DFT results

* SrMgNiH4 [P213]: DFT (r2SCAN) rigidity modulus 33 GPa, modulus of elasticity 81 GPa
* Cs2La3YCl14 [P21/m]: r²SCAN+rVV10 heat of formation -2.7 eV atom⁻¹
* NdTeI [Pmmn, no. 59]: DFT (PBE) (remark: 4f moments left out) total magnetic moment per atom 0.0 μB/atom
* intermetallic K3AuHg2Pb2 [C2/m, no. 12]: r²SCAN+rVV10 total magnetic moment per atom 0.0 μB/atom